| compound | space group | system | functional | result |
|---|---|---|---|---|
| Ge impurity in Al₁₅Ga₃₃N₄₈ strained by +2% | - | - | HSE (32% exact exchange) | energy above the strain-free binary end members 12 meV per cation |
| 1T-vanadium(IV) sulfide | - | - | DFT (PBE) | maximum local magnetic moment 0.44 μB; J_s 0.00 T; abs((N_↑ − N_↓)/(N_↑ + N_↓)) at E_F 0.0 %; energy advantage of parallel spin alignment over the best alternative arrangement -1 meV per magnetic atom |
| Sr₂HgBr₆ (strontium mercury bromide) | R3̄ | - | HSE06 hybrid DFT | calculated direct gap E_g^dir 3.28 eV |
| RbNbB2O6 | Pmn21 | - | r2SCAN meta-GGA | electron polaron level below the CBM 1.37 eV; electron self-trapping energy 0.38 eV; Nb-centered electron polaron level depth 1.37 eV |
| ThOs2 | Fd-3m | (111) surface, another cut | DFT (PBE) | surface formation energy 2.00 J m⁻² |
| CaScGe₂ (calcium scandium germanide) | P2₁/m | (001) face | r2SCAN meta-GGA | surface formation energy 0.77 J m⁻² |
| Li-Pt-Al compound LiPt₂Al | Fm3̄m | - | r2SCAN meta-GGA | total magnetic moment per atom 0.00 μB per atom |
| CsCl-type LiPd(310) slab | - | - | r2SCAN meta-GGA | work function Φ 3.59 eV |
| Ca2 Cl2 O2 | C2/m | - | optB86b-vdW | calculated band gap E_g 2.81 eV |
| Cu₆Ga₄S₉ (copper gallium sulfide) | P1 | - | DFT-LDA | calculated direct gap E_g^dir 0.68 eV |
| Pb₃Br₇ (lead bromide) | C2/m | - | r2SCAN+rVV10 | formation energy per atom -0.91 eV per atom |
| ScTcSi | Pnma | - | r2SCAN meta-GGA | density 5.92 g/cc; formation energy with respect to competing phases -63 meV/atom; energy of cohesion 5.76 eV per atom; N(E_F) 0.44 per eV per atom |
| Al1 C1 O1 Sc1(101̄0) slab | P6₃mc | - | HSE06, with the vacuum from r2SCAN+rVV10 | IP_HSE06 4.39 eV; depth of the HSE06 conduction band minimum below the vacuum level 2.22 eV |
| La₃TiSb₅ (lanthanum titanium antimonide) | P6₃/mcm | - | r2SCAN+rVV10 | total magnetic moment per atom 0.00 μB per atom |
| Ge3 O6 Pb1 | P3̄ | - | HSE06+D3 | calculated direct gap E_g^dir 3.65 eV; density 6.20 g/cc; formation energy with respect to competing phases 93 meV/atom |
| PbTiO4 | P2/c | - | r2SCAN+rVV10 | cell volume per atom 11.7 A^3/atom |